Calculated properties

cubic perovskite CsMnF3 by r²SCAN+U → bulk modulus K 68 GPa
zinc indium gallium oxide (ZnInGaO4) [R3m, no. 160], indium-site calcium by the study of a defect (r²SCAN, against HSE06's band edges, with one trapped carrier's self-interaction removed) → ΔE_f of the defect at midgap under optimal growth conditions for its formation 1.20 eV
LiTl3Mo2O8 [P63mc], (0001) surface by r2SCAN → E_surf 0.26 J m⁻²
scandium gallium nitride (Sc3GaN) [Pm-3m, no. 221], (1 1 0) surface by r2SCAN → E_surf 1.82 J m⁻²
strontium iron nitride (Sr3FeN3) [P63/m, no. 176], (0001) surface by r2SCAN → non-dissociative NH3 adsorption energy with the r2SCAN functional -0.71 eV
Hg4CdTe4Se [I-4] by r²SCAN+rVV10 → Wulff shape elongation 1.153, flatness of the crystal's equilibrium form 1, dominant facet family's share of the equilibrium crystal shape (ECS) area 55 %, weighted surface energy γ̄ (Wulff shape) 0.28 J m⁻², ΔE_f (5 nm particle) -0.163 eV per atom, ECS sphericity 0.92
scandium germanide (Sc5Ge3) [P63/mcm, no. 193], (0001) surface by r2SCAN → non-dissociative NH3 adsorption energy with the r2SCAN functional -1.18 eV
Na2PO3 [C2/m, no. 12] by r2SCAN → average volume per atom 12.9 Å³ per atom